Computed values

We ran rev-vdW-DF2 on solid Sn(C7H5O2)2(Me)2 (C7H5O2 has SMILES O=c1cccccc1[O-]) (molecular crystal, space group P21/c, Z = 4 in the primitive cell) and found that its ⟨Sn–O⟩ is 2.215 Å, its ⟨Sn–C⟩ is 2.167 Å, its minimum intermolecular O–H distance is 2.20 Å, its minimum intermolecular C–H distance is 2.59 Å, its intermolecular d_min(H···H) is 2.24 Å and its minimum intermolecular Sn–C distance is 4.39 Å.